Calculated properties

According to r²SCAN-D4/SMD//B3LYP-D4, the aqueous oxidation of the Ge-Si bond of GeH2(SiH3)-SiH3 (a cluster model of SiGe) by H2O2 (6 further explicit waters, etchant at 1 mol/L, multistep oxidation) (remark: this method missed its lab check) has a G_rel of the product complex (25 °C, reference: infinitely separated reactants) of -381.2 kJ mol⁻¹.
At the r²SCAN+rVV10 level, a shorted capacitor of polar (Pca21) Hf0.5Zr0.5O2 (001) between Si-ended CoSi2(001) electrodes (8 cation planes thick, ordered alloy, fluorite-type CoSi2 strained to fit the film, abrupt single-domain model, polarization counted from cubic fluorite, with 1/2 O removed and 1/2 N added for each outermost cation at its top interface, polarized away from the top interface, planes counted from the interface that the polarization points away from) (remark: not checked against measurements; the electrode is strained by up to 5.1%) shows a DOS(E_F) of cation plane 7 of 0.0056 per eV per cation and a DOS(E_F) of cation plane 8 of 0.17 per eV per cation.
At the r²SCAN level, interstitial Si near the interface of HfO2/SiO2 on Si(001) (1.3 Å into the amorphous HfO2 from interface 2, the first interface of SiO2 with HfO2, bonded to 1 Hf + 3 O at charge +2, bonded to 3 O + 1 Si at charge 0) (remark: one site in one model; includes a wider rearrangement of the stack; its depth differs with its charge; the same calculation in HSE06 missed its lab check) shows a disproportionation energy U_eff for 2 D^q → D^(q+1) + D^(q−1), q = +1 of 0.27 eV.
According to r²SCAN, an Auᵢ center in orthorhombic tritantalum pentanitride has a nearest-neighbor Au-N distance (charge state +3) of 2.10 Å and a nearest-neighbor Au-N distance (charge state +1) of 2.11 Å.
At the r²SCAN on HSE06 geometries level, an Irᵢ center in α-quartz silicon(IV) oxide (P3₂21) (charge +2, spin 1/2, about C1 symmetry, nucleus: O with 2 Si at 1.68 to 1.70 Å and 1 Ir at 2.19 Å, 2.19 Å from the atom with the most spin) (remark: in a test radical the isotropic part was over 25% off the all-electron value) shows a ¹⁷O isotropic hyperfine coupling constant of -2.31 MHz and a ¹⁷O anisotropic HFCC A_aniso (A∥ = A_iso + 2A_aniso) of -0.82 MHz.
According to LAK on r²SCAN geometries, an O atom (bonded to 4 Zn; 2.58 Å from the defect) at an O vacancy with one H 3.4 Å away (charge -1; as H on metal; the missing O was bonded to 1 Ga and 2 Zn; the metals nearest to the vacant site are Zn at 1.6 Å, Zn at 1.7 Å, Zn at 2.1 Å, Zn at 2.2 Å and Zn at 3.3 Å) in amorphous In-Ga-Zn oxide (In:Ga:Zn = 1:1:4) (remark: such values missed their lab check; a learned potential made the glass; it may ionize in a larger cell; metals trap two of the electrons, and in HSE06 such forms are almost never as stable as charge +1; includes a lasting rearrangement of the glass) has a ¹⁷O QCC (C_Q) of -2.49 MHz.
At the RPBE level, a •Si≡O_3 centre near the polar-face 4H-SiC/SiO₂ interface (4.6 Å into the amorphous SiO2 from interface 1, the Si face, (0001), of 4H-SiC against SiO2, total charge 0, reaction: Si• + H2S → Si-SH + H) (remark: one path at one site in one model; not checked against measurements) shows an energy of the final state relative to the initial state of 0.45 eV.
According to r²SCAN on HSE06 geometries, the Mg_B-N_B associate in hexagonal boron nitride (at the measured lattice, charge 0, spin 1/2, about C1 symmetry, nucleus: N with 1 N at 1.31 Å, 1 B at 1.44 Å and 1 Mg at 1.94 Å, 1.31 Å from the atom with the most spin) has a ∫(ρ↑ − ρ↓) dV over the atom's Voronoi cell of 0.195 electrons.
At the PW6B95-D3(BJ)//ωB97X-D3(BJ) level, the gas-phase addition W((CH₃)₃CN)2(N(CH₃)₂)2 + N₂H₄ → W((CH₃)₃CNH)((CH₃)₃CN)(N(CH₃)₂)2(NH₂NH) (remark: not checked against measurements) shows an enthalpy change of the reaction at 298 K of -9.3 kJ mol⁻¹.
According to PBEsol ΔSCF on r²SCAN+rVV10 geometries, a Co atom (bonded to 5 C, and to 2 Al and 2 Ru of the surface) of intact adsorbed CoCp2 on bare RuAl(110) (coverage 1.00 per nm²) (remark: not checked against measurements; partly dissociated, with a bond stretched by over 18%; may be in another magnetic state; at best metastable, as a reacted form is lower; less sure for a transition metal in a compound) has a core-level Co 2p3/2 binding-energy shift (relative to Co bonded to 7 C in gaseous CoCp(CO)2, after adding the adsorbate-free surface's work function) of -3.66 eV.
According to RPBE on rescaled r²SCAN geometries, an unsupported 1.09-nm-thick nanosheet with (112) faces, made of niobium monophosphide (NbP) (I4₁md) (10-atomic-layer slab with inequivalent surfaces, ordered O overlayer adsorbed on the Nb-terminated top at a coverage of 3.4 atoms nm⁻², current in the [1-10] direction at 300 K) (remark: not checked against measurements) has a Sharvin conductance per unit width of 2.00 G₀/nm, a G_ballistic/A of 0.141 ×10¹⁵ S/m², a bulk-normalized ballistic conductance per area of 2.05 and an electrical conductivity normalized to the bulk value for the same constant relaxation time of 0.638.
At the r²SCAN ΔSCF on r²SCAN+rVV10 geometries level, a surface Ga atom (bonded to 3 N, and to O of the adsorbate; 1.9 Å below the adsorbate-free surface's top heavy atom) beside reacted O3 (split into H2NO (with NH2 from the slab, with no bond to the surface) and O2 (on Ga)) on NH₂/H-terminated GaN(10-10) (one NH₂ on each top-layer Ga, one H on each top-layer N) (surface coverage 1.01 nm⁻²) (remark: its lab check passed, but had no case like this; other products may be lower) shows an E_B(Ga 2p3/2) − E_B(substrate Ga 2p3/2) of 0.18 eV, an initial-state contribution to the substrate-referenced gallium 2p3/2 binding-energy shift of -0.01 eV and a screening component of the substrate-referenced gallium 2p3/2 binding-energy shift of 0.19 eV.
At the rev-vdW-DF2 level, Si₂Cl₆ adsorbed on Si-terminated NbSi₂(10-12) precovered with 13.7 F per nm² (lateral cell area: 1.53 nm²) (remark: the surface itself rearranges; may include a further rebuilding of the surface) shows a net Bader charge of the adsorbate of 0.05 e, an adsorption-induced work function change of -0.21 eV and an ω_max of the adsorbate (harmonic) of 594 cm-1.
According to binary-encounter-Bethe (BEB) theory on G0W0 levels//ωB97X-D3(BJ), gaseous MgCp2(OH2) (name: aquabis(cyclopentadienyl)magnesium) (remark: not checked against measurements) has an electron impact energy at maximum σ_ion of 69 eV.
According to GGA-PBEsol, the band of the antisymmetric C-H stretch of CH2 bonded to C and N (the lower in wavenumber of 2 such; one mode per cell) at the reacting site after the step Hf(NEtMe)4 → Hf(NEtMe)3* + NEtMe* on bare Ge(100), with buckled dimers (p(2×2)) (1.3 nm² cell) (remark: another conformer than in r2SCAN+rVV10; the product may have lower forms) has a harmonic wavenumber of 2886 cm-1.
At the LAK on r²SCAN geometries level, an O atom (bonded to 2 In and 1 Ga; 1.95 Å from the defect) at interstitial H (charge -1; as a hydroxyl; nearest metals Ga at 2.4 Å, In at 2.8 Å, In at 3.0 Å, In at 3.2 Å and Ga at 3.2 Å) in amorphous phase of In-Ga-Zn-O with 3:2:1 cation stoichiometry (remark: such values missed their lab check; a learned potential made the glass; it may ionize in a larger cell; metals trap two of the electrons, and in HSE06 such forms are almost never as stable as charge +1; includes a lasting rearrangement of the glass) shows a ¹⁷O QCC (C_Q) of 3.50 MHz.
According to binary-encounter-Bethe (BEB) theory on G0W0 levels//ωB97X-D3(BJ), gaseous Ta(OMe)5 (name: pentamethoxotantalum) (remark: not checked against measurements) has a maximum total EI cross section of 29.6 Å² and an electron impact energy at maximum σ_ion of 82 eV.
According to rev-vdW-DF2, O2 adsorbed on Ru(0001) precovered with 3.1 Me-amd per nm² (1.59 nm² cell, Me-amd: N,N'-dimethylacetamidinate) has a net Bader charge of the adsorbate of -1.01 e, an adsorption-induced work function change of 0.11 eV and an ω_max of the adsorbate (harmonic) of 641 cm-1.
At the r²SCAN+rVV10 level, a substrate-free ZrO₂ film 6 cation layers thick, cut parallel to the (101) plane of the tetragonal P42/nmc crystal (indexed on a 3.6 × 3.6 × 5.2 Å cell, with 2 H2O taken up on each face, doped with 2 Y for Zr and 1 O vacancy per 45 Å² cell, dopants in the outermost cation layer) (remark: this method missed its lab check) shows a segregation energy of Y dopants from mid-film sites (negative if energetically favourable) of -0.660 eV per Y.
At the r²SCAN on HSE06 geometries level, the La_Hf-Liᵢ associate in m-hafnium(IV) oxide (charge +2, spin 1, about C1 symmetry, nucleus: Hf with 7 O at 2.04 to 2.20 Å and 1 Li at 2.51 Å, 2.08 Å from the atom with the most spin) shows a ∫(ρ↑ − ρ↓) dV over the atom's Voronoi cell of -0.017 electrons.
According to r²SCAN, a Bᵢ center in diamond cubic elemental silicon (Fd-3m) (in the q = -1 charge state) (remark: rough, as its electronic state depends on the k-points) has a minimum principal value of the onsite force-constant tensor Φ_ii of the boron atom of 7.9 eV/Å², an intermediate principal value of the onsite force-constant tensor Φ_ii of the boron atom of 10.0 eV/Å² and an on-site force constant of B along the stiffest direction of 23.4 eV/Å².
According to r²SCAN, F bound to the V vacancy in divanadium nitride (V₂N) (P-31m) (F adjacent to 3 V and 1 N, including the cost of creating the V vacancy, relative to gas-phase F₂ and pure vanadium) (remark: not checked against measurements) has an energy of solution ΔE_sol (ZPE not included) of 0.10 eV and a ZPE-corrected solution energy of 0.13 eV.
According to PBEsol ΔSCF on r²SCAN+rVV10 geometries, a C atom (in C8H20N2OTa; bonded to 2 H, N and C; C-N 1.47 Å, C-C 1.52 Å) of the adsorbed product of the step O-Ta(NtBu)(NEt2)2* + H2O → O-Ta(NtBu)(NEt2)(OH)* + HNEt2 (earlier: Ta(NtBu)(NEt2)3 binds at O-H and loses NEt2 as HNEt2) on amorphous Ta₂O₅ with 4.7 OH groups/nm² (surface coverage 0.79 nm⁻²) (remark: not checked against measurements; one small patch, and a learned potential made the glass; the surface is metastable, as it has a lower form; the product may have lower forms) has a core-level C 1s binding-energy shift (relative to C bonded to 2 H, N and C in gaseous Ta(NtBu)(NEt2)3, a mean over 6 such atoms) of -0.09 eV.
At the HSE06 ΔSCF on r²SCAN geometries level, a Zn atom (with a share of the trapped electrons; neighbours O at 1.86, 2.00 and 2.21 Å; nearest metal In at 2.60 Å; 1.64 Å from the defect) at an O vacancy with one H 3.7 Å away (charge -1; as H on metal; the missing O was bonded to 1 In, 1 Ga and 2 Zn; the metals nearest to the vacant site are Zn at 1.6 Å, In at 2.0 Å, In at 2.2 Å, Zn at 2.3 Å and Ga at 3.0 Å) in amorphous phase of In-Ga-Zn-O with 4:2:3 cation stoichiometry (remark: not checked against measurements; a learned potential made the glass; it may ionize in a larger cell; metals trap two of the electrons, and in HSE06 such forms are almost never as stable as charge +1; without the cell's charged background, about 0.2 eV higher per unit of positive charge) shows a Zn 2p core-level binding energy shift relative to the Zn average in the defect-free film of 0.13 eV.
According to r²SCAN, the 14 O atoms (those within 4 Å of the defect) at an O vacancy holding one H (charge +1; as H on metal; the missing O was bonded to 2 Ga and 1 Zn; nearest metals Zn at 1.9 Å, Ga at 2.0 Å, Ga at 3.1 Å, Zn at 3.3 Å and Zn at 3.5 Å) in amorphous Ga-Zn oxide (Ga:Zn = 1:1) (remark: not checked against measurements; a learned potential made the glass; without the cell's charged background, about 0.2 eV higher per unit of positive charge) has an average initial-state O 1s BE shift vs. the same atoms in the defect-free cell of 0.12 eV.
At the rev-vdW-DF2 level, an ordered monolayer of the amine C10H6F17N (R-NH2 → RNH2*, R = 1H,1H,2H,2H-perfluorodecyl) on bare NiAl(110) surface (coverage 2.89 molecules nm⁻², 1 per surface cell) (remark: this kind of calculation missed its lab check; such changes were mostly too negative) shows a work-function modification Δϕ due to the coating of -0.87 eV.
According to r²SCAN, an additional Ni atom dissolved in a-SiC:H (42% H) (charge q = 0, average of all cells) (remark: the glass is a bond-switching model) has a net spin moment at the transition state of migration of 0.0 μB, a distance between Ni and the closest neighboring atom in the activated state of migration of 1.70 Å and a strain energy of the glass at the transition state of migration of 1.66 eV.
At the PBEsol on rescaled r²SCAN geometries level, an unsupported 0.45-nm-thick nanosheet with (101) faces, made of intermetallic Al₃Hf (I4/mmm) (D022, 5 layers thick, both faces Al-terminated, termination plane 0.90 Å over the next Al layer) shows a g(E_F), electronic density of states per atom at the Fermi level of 0.548 states/(eV atom).
At the r²SCAN level, Ta_Ir at the Σ3 (111)[1-10] STGB in CsCl-type IrAl (segregation site: most compressed Ir, boundary area per solute atom = 0.62 nm²) (remark: not checked against measurements) shows an E_seg vs. substitutional solute in bulk IrAl (E_seg < 0: segregation favored) of -1.31 eV.
At the r²SCAN ΔSCF on r²SCAN+rVV10 geometries level, a C atom (bonded to O and S, and to 2 Mo of the surface) of intact adsorbed COS on clean (110) surface of molybdenum (surface coverage 0.89 nm⁻²) (remark: its lab check passed, but had no case like this; partly dissociated, with a bond stretched by over 18%; at best metastable, as a reacted form is lower) shows a C 1s BE (vs. E_F, one-point calibration to experiment) of 284.83 eV.
According to RPBE, a single hafnium atom on the (100) face of iron (remark: the same calculation in r2SCAN+rVV10 missed its lab check on barriers) has an energy barrier for the exchange mechanism with a surface atom of 0.715 eV.
According to PBE0-D3(BJ)//ωB97X-D3(BJ), the ligand-exchange channel of the gas-phase W(CH₃)₆ + SiH₃N(CH₃)₂ reaction leading to W(N(CH₃)₂)(CH₃)₅ + SiH₃CH₃ (remark: not checked against measurements) has an activation enthalpy at 298 K relative to the separated reactants on the singlet surface of 144.2 kJ mol⁻¹.